We ran DFT-PBEsol on Mo3RuIrPt [No. 38] (under 4 GPa pressure) and found that its density of states N(E) averaged over approximately E_F ± 0.4 eV is 0.765 states/eV per atom.

We ran DFT-r2SCAN on BaNi4O7 [No. 176] and found that its density of states N(E) averaged over approximately E_F ± 0.4 eV is 0.306 states/eV per atom, its spin polarization near the Fermi level is -98.03 % and its maximum local spin moment is 1.659 μ_B.

When Mg4Sc6HfZr [No. 139] (biaxial ε_∥ = +1%, (001) plane) is calculated with DFT-PBEsol, the density of states N(E) averaged over approximately E_F ± 0.4 eV is 1.123 states/eV per atom, the total energy per atom referenced to zero strain is 0.844 meV atom⁻¹ and the average in-plane stress (tensile positive) is 0.674 GPa.

We ran DFT (LDA) on PbGe14Si [No. 156] and found that its density of states N(E) averaged over approximately E_F ± 0.4 eV is 0.100 states/eV per atom.

When Al7P2As3Bi2 [No. 160] is calculated with AM05, the density of states N(E) averaged over approximately E_F ± 0.4 eV is 0.080 states/eV per atom.

When ZrMo2SnTe8 [No. 10] (under 4 GPa pressure) is calculated with rev-vdW-DF2, the density of states N(E) averaged over approximately E_F ± 0.4 eV is 0.636 states/eV per atom.

We ran SOGGA on C10H4P2S2 [No. 14] (remark: doubtful: the k-mesh, or the interpolation on it, may be too coarse) and found that its density of states N(E) averaged over approximately E_F ± 0.4 eV is 0.122 states/eV per atom.

When Pr2Ti2O5S2 [No. 139] is calculated with DFT-PBEsol, the density of states N(E) averaged over approximately E_F ± 0.4 eV is 1.157 states/eV per atom, the spin polarization near the Fermi level is 90.51 % and the maximum local spin moment is 1.810 μ_B.